Calculated properties

Formula & Space group & Functional & Result \\
\hline
VCdBr$_4$ & No. 12 & r²SCAN+D3(BJ) & hole effective mass m$_h$* harmonically averaged over directions 2.426 mₑ; largest single-site spin moment (m$_{max}$) 2.696 μ_B \\
Pb$_7$SnTe$_8$ & No. 123 & rVV10 & hole effective mass m$_h$* harmonically averaged over directions 0.083 mₑ \\
CuHg2AlSeS3 & Cm & HSE & hole effective mass m$_h$* harmonically averaged over directions 0.386 mₑ; alloy formation enthalpy from the I$\bar{4}$2m parent compounds CuHg$_2$AlS$_4$ and CuHg$_2$AlSe$_4$ 3.594 meV per atom \\
AlSiTe & No. 166 & HLE17 & hole effective mass m$_h$* harmonically averaged over directions 0.434 mₑ \\